DFT results

Calculations on a (112̄0)-oriented surface of trigonal SiWN₂ (P3m1, #156) (5.8 Å thick film) with DFT (PBE) yield a mean distance to the nearest neighbour of 1.842 Å, a distance between the film's outermost nuclei of 4.938 Å and a shortest distance between two atoms of 1.733 Å.
With DFT (PBEsol), we obtain for the (100) surface of orthorhombic ZnGeN2 (Pna21) (5.5 Å film) a surface energy of 1.58 J/m2.
Calculations on a neutral tin monovacancy (V_Sn) (next to 6 Au) in monoclinic Sn₆CuAu₅ (C2/m, #12) (36-site supercell, all Δμ = 0 relative to the elemental phases) with MACE-MPA-0 (machine-learned potential) yield a formation energy of 1.07 eV.
Calculations on a (001)-oriented surface of tetragonal scheelite VBiO₄ (8.7 Å thick film) with r2SCAN meta-GGA (remark: doubtful: it includes the strain energy of another functional's geometry) yield a surface energy of 0.50 J/m2.
Calculations on a (112̄0)-oriented surface of rhombohedral ordered In₀.₄Ga₀.₂Al₀.₄As (R3m, #160) (8.3 Å thick film) with DFT (PBEsol) yield a computed smallest direct gap of 1.265 eV.
Calculations on a neutral Ga interstitial in In6GaAlN8 (P3m1) (32-atom cell) with DFT-LDA yield a largest shift of a host atom of 0.165 Å.
Calculations on the (11-20) surface of Al2NP (P3m1) (5.2 Å film) with HSE06 hybrid DFT yield an electron affinity of 3.60 eV.
Calculations on a neutral lanthanum monovacancy (V_La) in trigonal GaLaTe₃ (P3m1, #156) (supercell size: 35 atoms) with PBE+D3(BJ) yield a mean outward shift of the defect site's first shell of neighbours of -0.377 Å and a largest shift of a host atom of 0.871 Å.
Calculations on a nitrogen substitutional on sulfur (N_S) in 2H-SnS₂ ((0001)-oriented, in-plane biaxial strain of +1.6%, 1 of 18 sites doped) with r²SCAN+rVV10 yield a substitution energy of 3.03 eV.
Calculations on a neutral carbon monovacancy (V_C) (site 2 of 3) in rhombohedral ordered Hf₀.₈Ti₀.₂C (R3̄m, #166) (40-site supercell, all Δμ = 0 relative to the elemental phases) with PET-MAD-S 1.6 (machine-learned potential) yield a formation energy of 1.47 eV.
With DFT (PBE), we obtain for CaZrNb2O8 (C2) a volume of 12.0 Å³/atom.
Calculations on AlGaP2 (Cm) with DFT (PBEsol) yield a volume of 20.3 Å³/atom.